Calculated properties

[LAK] SnZrOs2 [Fm-3m]: computed excess of the least direct gap over the band gap in LAK = 0.11 eV
[LAK] MnNaAs [P4/nmm]: computed excess of the least direct gap over the band gap in LAK = 0.44 eV
[LAK] Ra2BaAg3P3 [P-62m]: computed excess of the least direct gap over the band gap in LAK = 0.48 eV
[LAK] CuKSe [P63/mmc]: computed excess of the least direct gap over the band gap in LAK = 0.00 eV
[LAK] Fe2BaSe2S2 [C2/m]: computed excess of the least direct gap over the band gap in LAK = 0.28 eV
[LAK] MgCaTe2 [P4/nmm]: computed excess of the least direct gap over the band gap in LAK = 0.00 eV